Q: What does PBEsol give for the point defect S_N in layered hexagonal aluminum nitride (1 of 24 replaced)?
A: The substitution energy is 5.67 eV.

Q: What does PBEsol give for the point defect N_C in Nb₂SC MAX phase (1 of 8 replaced)?
A: The substitution energy is -0.57 eV.

Task: estimate the PBEsol result for Cd substituting for Al (site 2 of 5) in WMoAl10 in P312 (1 in 30) (remark: doubtful: it includes the strain energy of another functional's geometry).
Answer: substitution energy 1.33 eV

Q: What does PBEsol give for the point defect Ga_Si in Mg₂HfSiAs₄ in I4̄ (1 of 4 replaced)?
A: The substitution energy is 0.67 eV.

Q: What does LDA give for the point defect W_Ta (site 2 of 2) in Ta₂Nb₂AsP₃ in C2 (1 of 8 replaced)?
A: The substitution energy is 1.04 eV.

Q: What does PBE give for Se substituting for N in willemite-II Si3N4 in I-43d (1 in 16) (remark: doubtful)?
A: The substitution energy is 6.26 eV.

Task: estimate the SCAN result for Zn substituting for Al in In3AlO6 in R3 (1 in 4) (remark: doubtful: it includes the strain energy of another functional's geometry).
Answer: substitution energy 6.30 eV

Q: What does PET-OMat-S (machine-learned potential) give for the point defect Zn_Si (site 3 of 5) in ordered WGe₀.₂₅Si₁.₇₅ in Amm2 (1 of 14 replaced)?
A: The substitution energy is 1.02 eV.

Q: What does LDA give for the point defect I_Te (site 2 of 3) in ordered WSe₁.₂₅Te₀.₇₅ in P3m1 (1 of 9 replaced) (remark: doubtful: it includes the strain energy of another functional's geometry)?
A: The substitution energy is 0.53 eV.

Task: estimate the PBE result for V substituting for Si (3-fold site) in Si2CGe in R3m (1 in 14) (remark: doubtful).
Answer: substitution energy -0.74 eV

Task: estimate the r²SCAN result for the point defect P_O (next to 2 Ir and 1 Ru) in RuIrO₄ in Cmmm (-1.5% (100) epitaxial strain ({110} in tetragonal indexing), dopant fraction 1/16) (remark: doubtful: it includes the strain energy of another functional's geometry).
Answer: substitution energy 3.13 eV

Q: What does LDA give for the point defect Bi_Te (next to 3 W) in ordered W₀.₅Mo₀.₅Te₂ in P6̄m2 (1 of 16 replaced) (remark: doubtful: it includes the strain energy of another functional's geometry)?
A: The substitution energy is 1.54 eV.